DFT results

| crystal | system | functional | remark | Si 2p BE(defective) − BE(pristine), initial state only, single atom, higher-valued of 2 kinds of site at 3.8 Å from the defect centre [eV] | initial-state EB(defective) − EB(pristine) for Si 2p, averaged over 2 atoms 4.1 Å from the defect center [eV] | initial-state EB(defective) − EB(pristine) for Si 2p, averaged over 2 atoms 4.7 Å from the defect center [eV] | initial-state Si 2p core-level shift ΔEB with respect to the perfect crystal for the atom at 4.8 Å from the defect centre [eV] | initial-state Si 2p core-level shift ΔEB with respect to the perfect crystal for the atom at 5.1 Å from the defect centre [eV] | initial-state Si 2p core-level shift ΔEB with respect to the perfect crystal for the atom at 5.2 Å from the defect centre [eV] |
|---|---|---|---|---|---|---|---|---|---|
| silicon-I | pair made of substitutional Te and an O interstitial defect, charge 0 | r²SCAN | such values missed their lab check; one k-point can split like atoms by about 0.3 eV; the frozen core may make Si's shifts 10 to 20% too large | 0.36 | 0.18 | 0.13 | -0.07 | 0.17 | 0.07 |